Calculated properties

DFT (PBEsol) gives zinc-blende gallium bismide a volume of 31.7 Å³ per atom.
DFT (PBEsol) gives cubic thallous iodide in Pm$\bar{3}$m a mean electron effective mass of 0.28 electron masses.